Q: What does GGA-PBE give for Ta2Nb4AsP5 in Cm, #8 (uniaxial strain ε = -1% along [001])?
A: The strain-induced change in total energy is 1.089 meV per atom and the uniaxial stress (+ tensile, − compressive) is -2.083 GPa.

Task: estimate the PBE+D3(BJ) result for Mo2SSe3 in P-3m1 (+1.5% biaxial strain in the (0001) plane).
Answer: atomic volume 20 Å^3/atom

Q: What does PET-MAD-S 1.6 (machine-learned potential) give for YSc2InN4 in P4mm, #99 ((001)-plane biaxial strain: -1.5%)?
A: The lowest zone-center optical phonon frequency (negative if imaginary) is 114.8 cm^-1.

Q: What does revPBE give for PbAl2HfO6 in R32, #155?
A: The computed E_gap is 2.4 eV.

Task: estimate the GGA-PBE result for Zn2HfSnO6 in R3, #146 ([0001]–[11-20] shear strain: +1.5%).
Answer: effective mass of electrons 0.28 m_0

Q: What does GGA-PBEsol give for Mg2ZnO3 in P-3m1, #164 ((0001)-plane biaxial strain: +1.2%)?
A: The strain-induced change in total energy is 3.067 meV per atom and the mean in-plane stress (negative in compression) is 4.218 GPa.

Q: What does PW91 give for Mn2SeTe in P-6m2, #187 (remark: doubtful)?
A: The N(E) within ~0.2 eV of EF is 0.081 states/eV per atom.

Task: estimate the GGA-PBE result for AuZnAl in F-43m.
Answer: formation energy from the elements -0.3 eV atom⁻¹

Q: What does DFT-LDA give for LiSbSe2 in Cm, #8?
A: The formation energy from the elements is -0.6 eV atom⁻¹.

Task: estimate the GGA-PBEsol result for CdZnAsBr in R3m, #160.
Answer: atomic volume 28 Å^3/atom

Task: estimate the GGA-PBEsol result for fluorite-type CoSi2 in Fm-3m (-3% biaxial strain in the (001) plane).
Answer: N(E) within ~0.2 eV of EF 0.342 states/eV per atom, avg. Fermi velocity vF 7.290 10⁵ m/s, strain-induced change in total energy 17.02 meV per atom and mean in-plane stress (negative in compression) -7.035 GPa

Task: estimate the GGA-PBEsol result for CoAuGeSi in Pmn21, #31 ((010)-plane biaxial strain: -1.2%).
Answer: N(E) within ~0.2 eV of EF 0.366 states/eV per atom, strain-induced change in total energy 2.584 meV per atom and mean in-plane stress (negative in compression) -2.280 GPa

Task: estimate the r2SCAN meta-GGA result for L10 NiCu in P4/mmm, #123.
Answer: atomic volume 11 Å^3/atom

Q: What does GGA-PBE give for Ga2AlN3 in P3m1, #156 (uniaxial strain ε = +3% along [11-20])?
A: The effective mass of electrons is 0.21 m_0.

Q: What does PET-OMat-S (machine-learned potential) give for GeSi6C in Pm (+2% biaxial strain in the (010) plane)?
A: The atomic volume is 18 Å^3/atom.

Task: estimate the GGA-PBEsol result for Ca3Ag3SbPAs in P-6, #174 ((0001)-plane biaxial strain: -0.5%).
Answer: atomic volume 21 Å^3/atom

Task: estimate the PBE+U result for Na2LiFe6F18 in P321, #150.
Answer: atomic volume 12 Å^3/atom

Q: What does GGA-PBE give for ZrSi5N8 in Pm, #6 (at the lattice parameters of TiSi5N8)?
A: The computed lowest direct bandgap is 2.921 eV.

Task: estimate the PBE+D3(BJ) result for AgAlPCl in R3m, #160.
Answer: atomic volume 19 Å^3/atom

Q: What does HSE06 hybrid DFT give for TiSn3S3Se5 in P3m1, #156?
A: The computed lowest direct bandgap is 1.087 eV.

Task: estimate the r2SCAN meta-GGA result for AgBiO2 in R-3m, #166.
Answer: c33 205.6 GPa, c44 7.43 GPa and polycrystalline Poisson's ratio ν (Hill average) 0.410

Task: estimate the GGA-PBE result for W3MoS12 in P4/mmm.
Answer: atomic volume 26 Å^3/atom

Q: What does PBE+D3(BJ) give for PdTeSe in P3m1, #156 ((0001)-plane biaxial strain: +3%)?
A: The computed E_gap is 0.0 eV.

Task: estimate the WC result for PbTi2SnO6 in P4/mmm, #123 (remark: doubtful: it includes the strain energy of another functional's geometry).
Answer: formation energy from the elements -2.5 eV atom⁻¹

Task: estimate the r2SCAN meta-GGA result for Nb3WO8 in Cmmm, #65.
Answer: lattice parameter a 6.987 Å, b 7.019 Å, lattice constant c 5.697 Å, volumetric mass density 7.020 g/cm³, mean nearest-neighbour (NN) spacing 1.999 Å and d_min(Nb–first shell) 2.014 Å

Task: estimate the GGA-PBEsol result for MgHgSe10 in C2/m.
Answer: atomic volume 24 Å^3/atom

Task: estimate the GGA-PBE result for HfTaNb4N6 in P3m1, #156.
Answer: N(E) within ~0.4 eV of EF 0.242 states/eV per atom

Q: What does PBE+D3(BJ) give for BiSbS3 in C2, #5 ((100)-plane biaxial strain: +3.6%) (remark: doubtful: it relaxed to a cell whose proportions differ from the given one's by over 8%)?
A: The effective mass of electrons is 0.44 m_0.

Task: estimate the GLLB-SC result for WMoS2Se2 in P3m1, #156 ((0001)-plane biaxial strain: -1.2%) (remark: doubtful: the gap is so narrow that the bands may be inverted).
Answer: effective mass of electrons 0.64 m_0

Q: What does GGA-PBEsol give for BaSrHf2O6 in Imm2, #44?
A: The effective mass of electrons is 0.55 m_0.

Q: What does DFT-LDA give for Ga4AlIn3As8 in R3m, #160 (remark: without LO-TO splitting)?
A: The highest phonon wavenumber at q = 0 (without LO–TO splitting) is 350 cm^-1.

Task: estimate the GGA-PBEsol result for LiCl in P63mc, #186.
Answer: bulk elastic modulus 26 GPa
Experimentally, LiCl (Fm-3m) has a bulk modulus of 29.8 GPa.